Simulation summary

## Cu in Fm-3m, cleavage through a sheet of Mg on Cu sites in the (111) plane, 4.52 Mg per nm² or 1 per 4 primitive cells of the plane, neutral cell, cut between atomic planes 2.06 Å apart
r2SCAN results
cohesive stress at a rigid separation of 2.2 Å: 3.76 GPa

## HfSi2 in Cmcm, cleavage on the (001) plane, C49 structure, axes c < a < b, cut between atomic planes 1.82 Å apart, with Hf and Si outermost on both sides
r2SCAN results
cohesive stress at a rigid separation of 0.15 Å: 15.9 GPa
cohesive stress at a rigid separation of 0.3 Å: 25.9 GPa
cohesive stress at a rigid separation of 0.45 Å: 30.8 GPa
cohesive stress at a rigid separation of 0.52 Å: 31.4 GPa
cohesive stress at a rigid separation of 0.6 Å: 30.7 GPa
cohesive stress at a rigid separation of 0.8 Å: 24.9 GPa

## platinum (Pt) in No. 225, cleavage along the (100) plane, interlayer spacing 1.97 Å at the cleavage plane
r2SCAN results
remark: a lower, probably false magnetic state was set aside
cohesive stress at a rigid separation of 1.05 Å: 22.1 GPa
cohesive stress at a rigid separation of 1.4 Å: 14.8 GPa
cohesive stress at a rigid separation of 1.9 Å: 7.53 GPa
cohesive stress at a rigid separation of 2.6 Å: 2.63 GPa
cohesive stress at a rigid separation of 3.6 Å: 0.47 GPa

## niobium metal (Nb) in No. 229, cleavage along the (100) plane, interlayer spacing 1.65 Å at the cleavage plane
r2SCAN results
cohesive stress at a rigid separation of 0.15 Å: 12.0 GPa
cohesive stress at a rigid separation of 0.3 Å: 20.5 GPa
cohesive stress at a rigid separation of 0.45 Å: 25.6 GPa
cohesive stress at a rigid separation of 0.6 Å: 28.4 GPa
cohesive stress at a rigid separation of 0.8 Å: 29.4 GPa
cohesive stress at a rigid separation of 1.05 Å: 26.9 GPa

## lithium fluoride (LiF) in No. 225, cleavage along the (100) plane, cleavage across an interplanar gap of 1.99 Å, exposing Li and F atoms on each side
r2SCAN results
cohesive stress at a rigid separation of 0.15 Å: 6.71 GPa
cohesive stress at a rigid separation of 0.3 Å: 8.91 GPa
cohesive stress at a rigid separation of 0.45 Å: 8.32 GPa
cohesive stress at a rigid separation of 0.6 Å: 6.72 GPa
cohesive stress at a rigid separation of 0.8 Å: 5.70 GPa
cohesive stress at a rigid separation of 1.05 Å: 4.34 GPa

## ruthenium monosilicide (RuSi) in No. 221, cleavage along the (110) plane, cleavage across an interplanar gap of 2.06 Å, exposing Ru and Si atoms on each side
r2SCAN results
cohesive stress at a rigid separation of 0.15 Å: 20.2 GPa
cohesive stress at a rigid separation of 0.3 Å: 29.9 GPa
cohesive stress at a rigid separation of 0.37 Å: 31.0 GPa
cohesive stress at a rigid separation of 0.45 Å: 30.1 GPa
cohesive stress at a rigid separation of 0.6 Å: 26.2 GPa
cohesive stress at a rigid separation of 0.8 Å: 21.3 GPa

## Si in Fd-3m, cleavage through a sheet of interstitial F in the (111) plane, 1.95 F per nm² or 1 per 4 primitive cells of the plane, neutral cell, cut between atomic planes 2.36 Å apart
r2SCAN results
cohesive stress at a rigid separation of 0.25 Å: 14.9 GPa
cohesive stress at a rigid separation of 0.45 Å: 17.3 GPa
cohesive stress at a rigid separation of 0.65 Å: 16.2 GPa
cohesive stress at a rigid separation of 0.9 Å: 14.7 GPa
cohesive stress at a rigid separation of 1.4 Å: 10.0 GPa
cohesive stress at a rigid separation of 2.2 Å: 1.87 GPa

## Ru in P63/mmc, cleavage on the (0001) plane, cut between atomic planes 2.13 Å apart
r2SCAN results
cohesive stress at a rigid separation of 0.15 Å: 25.0 GPa
cohesive stress at a rigid separation of 0.3 Å: 36.0 GPa
cohesive stress at a rigid separation of 0.45 Å: 39.5 GPa
cohesive stress at a rigid separation of 0.51 Å: 39.7 GPa
cohesive stress at a rigid separation of 0.6 Å: 39.2 GPa
cohesive stress at a rigid separation of 0.8 Å: 36.0 GPa